Computed values

| formula | case | functional | remark | result |
|---|---|---|---|---|
| interstitial hydrogen near the SiO₂-on-Si₀.₇₅Ge₀.₂₅(110) interface, Si₀.₇₅Ge₀.₂₅ strained to Si | on the a-SiO₂ side, 5.2 Å from interface 2, bonds: 1 O at charge +1, 1 Si at charge -1 | TASK | one site in one model; its depth differs with its charge; the same calculation in HSE06 missed its lab check | effective correlation energy U (charge 0) -1.18 eV |
| O interstitial in low-density amorphous InGaZnO₄ (5.24 g/cm³) | at a site where it rests at charge 0 as a peroxide ion, with O bonded to Ga at 1.99 Å, In at 2.21 Å, and O bonded to Zn at 2.07 Å, In at 2.25 Å, Zn at 2.29 Å | DD-PBE0 | a learned potential made the glass; not checked against measurements, and a related check on crystals missed; a single hole may be bound too weakly; one site in one model; includes a lasting rearrangement of the glass; a lower form of another sort isn't counted | effective correlation energy U -1.63 eV |
| an N vacancy near the interface of Si3N4 on Si(001) | 3.2 Å into the amorphous Si3N4 from interface 1, at a site bonded to 3 Si | TASK | one site in one model; the defect moves or rebonds away from this site; the same calculation in HSE06 missed its lab check | effective correlation energy U (charge 0) -0.33 eV |
| N dangling bond (backed by two Si) near the interface of SiO2 on Si3N4 (model 2) | 1.2 Å into the a-Si₃N₄ from interface 2 | r²SCAN | one site in one model; the same calculation in HSE06 missed its lab check | effective correlation energy U (charge 0) 1.64 eV |
| an interstitial O2 molecule in amorphous In-Ga-Zn oxide (In:Ga:Zn = 5:1:6) | at a site beside a void where it rests at charge 0 as a triplet O2 molecule, with O bonded to Zn at 2.41 Å, and O bonded to Zn at 2.44 Å, Zn at 2.47 Å | r²SCAN | a learned potential made the glass; not checked against measurements, and a related check on crystals missed; one site in one model; in a larger cell the conduction band may take its electrons | effective correlation energy U 0.36 eV |
| an O vacancy near the interface of amorphous SiO2 on amorphous InGaZnO4 (model 2) | 5.7 Å into the amorphous SiO2 from interface 2, at a site bonded to 2 Si | HISS | one site in one model; not converged with the cell's size; the same calculation in HSE06 missed its lab check | effective correlation energy U (charge +1) -0.55 eV |
| V_Si near the SiO₂/Si(001) interface, model 3 | 3.3 Å into Si from interface 2, 4-fold Si-coordinated site | TASK | one site in one model; a nearby site is lower; a lower state of another sort isn't counted; the defect moves or rebonds away from this site; includes a wider rearrangement of the stack; the same calculation in HSE06 missed its lab check | effective correlation energy U (charge -1) -0.68 eV |
| oxygen interstitial (O_i) in amorphous Ga-Zn oxide with Ga:Zn = 5:1 | at a site where it rests at charge 0 as a peroxide ion, with O bonded to Ga at 1.89 Å, and O bonded to Ga at 1.93 Å, Ga at 1.96 Å | HSE | a learned potential made the glass; not checked against measurements, and a related check on crystals missed; a single hole may be bound too weakly; one site in one model | effective correlation energy U -1.17 eV |